First-principles data

formula & space group & functional & remark & maximum zone-center phonon frequency (no LO-TO splitting) [cm⁻¹] \\
\hline
GeBiSb3Se7 & P3m1, trigonal & LDA & without LO-TO splitting & 209 \\